DFT results

[r2SCAN] trigonal I2PY2 (space group P-3m1): ρ(300 K) for 8 nm × 8 nm wire from r2SCAN = 41.6 μΩ cm
[r2SCAN] tetragonal Ga2MgZr (space group P4/mmm): ρ(300 K) for 8 nm × 8 nm wire from r2SCAN = 26.0 μΩ cm
[r2SCAN] trigonal Li2PPt (space group P3m1): ρ(300 K) for 8 nm × 8 nm wire from r2SCAN = 20.3 μΩ cm
[r2SCAN] CaRu2Al2B (space group P4/mmm): ρ(300 K) for 8 nm × 8 nm wire from r2SCAN = 34.9 μΩ cm
[r2SCAN] Ca2Pd2Al (space group Immm): ρ(300 K) for 8 nm × 8 nm wire from r2SCAN = 12.3 μΩ cm
[r2SCAN] tetragonal BaLiSn3 (space group I4mm): ρ(300 K) for 8 nm × 8 nm wire from r2SCAN = 39.8 μΩ cm
[r2SCAN] LiMgNiIn (space group F-43m): ρ(300 K) for 8 nm × 8 nm wire from r2SCAN = 16.5 μΩ cm
[r2SCAN] LiPd2In (space group I4/mmm): ρ(300 K) for 8 nm × 8 nm wire from r2SCAN = 10.9 μΩ cm
[r2SCAN] BaSn (space group Cmcm): ρ(300 K) for 8 nm × 8 nm wire from r2SCAN = 77.5 μΩ cm
[r2SCAN] tetragonal Co2P2Rb (space group I4/mmm): ρ(300 K) for 8 nm × 8 nm wire from r2SCAN = 23.2 μΩ cm
[r2SCAN] SrCoSi (space group P4/nmm): ρ(300 K) for 8 nm × 8 nm wire from r2SCAN = 27.8 μΩ cm
[r2SCAN] trigonal CaLa2Po2Sb (space group P-3m1): ρ(300 K) for 8 nm × 8 nm wire from r2SCAN = 57.9 μΩ cm
[r2SCAN] hexagonal As2TcZr6 (space group P-62m): ρ(300 K) for 8 nm × 8 nm wire from r2SCAN = 78.7 μΩ cm
[r2SCAN] orthorhombic Pd2PtTl3 (space group Cmmm): ρ(300 K) for 8 nm × 8 nm wire from r2SCAN = 14.0 μΩ cm
[r2SCAN] Hf4Sn2B2C (space group R-3m): ρ(300 K) for 8 nm × 8 nm wire from r2SCAN = 27.4 μΩ cm
[r2SCAN] CaCu2Ge2 (space group I4/mmm): ρ(300 K) for 8 nm × 8 nm wire from r2SCAN = 16.7 μΩ cm